DFT results

1. CrN5Ti2Zr2 in I4/mmm, neutral Zr vacancy defect (VZr), 50-atom cell, from the pure elements: r²SCAN formation energy 3.40 eV
2. CsB3H8 in Cmcm, neutral H vacancy (site 1 of 3), 72-atom cell, from the pure elements: LDA (remark: doubtful: it includes the strain energy of another functional's geometry) formation energy 2.04 eV
3. Au3Ag2Bi3 in P63/mcm, neutral Ag-on-Au antisite, 32-atom cell, from the pure elements: PBEsol formation energy 0.18 eV
4. HfNSnZr in P-6m2, neutral N vacancy defect (VN), 32-atom cell, from the pure elements: SevenNet-l3i5 (machine-learned potential) formation energy 3.86 eV
5. GaI4Na3 in I4/mmm, neutral Ga-on-Na antisite (GaNa) (site 1 of 2), 32-atom cell, from the pure elements: r²SCAN formation energy 2.40 eV
6. Ba4Au3Al in Pmm2, neutral Ba vacancy (site 4 of 4), 32-atom cell, from the pure elements: PBEsol formation energy 1.87 eV
7. InAl6P4As3 in R3m, neutral In-on-Al antisite (site 3 of 6), 42-atom cell, from the pure elements: LDA (remark: doubtful: it includes the strain energy of another functional's geometry) formation energy 0.54 eV
8. La6P2S3Si in C2/m, neutral Si interstitial (Si_i), 36-atom cell, from the pure elements: PBEsol (remark: doubtful: it relaxed to a cell whose proportions differ from the given one's by over 8%) formation energy 0.99 eV
9. AgNaRbSb in P2_1/m, neutral Rb interstitial (Rb_i), 32-atom cell, from the pure elements: PBEsol+D3 (remark: doubtful: it includes the strain energy of another functional's geometry) formation energy 0.60 eV
10. Al2As3In2P in Amm2, neutral Al interstitial (Al_i), 32-atom cell, from the pure elements: r2SCAN+rVV10 (remark: doubtful: it includes the strain energy of another functional's geometry) formation energy 3.67 eV
11. Mg3Y3PtCuAl in P3, neutral Y vacancy, 27-atom cell, from the pure elements: r²SCAN formation energy 3.03 eV
12. Mg2Zn3S2Te3 in Cm, neutral Te vacancy (site 2 of 3), 30-atom cell, from the pure elements: HSE06 (remark: doubtful: it includes the strain energy of another functional's geometry) formation energy 2.69 eV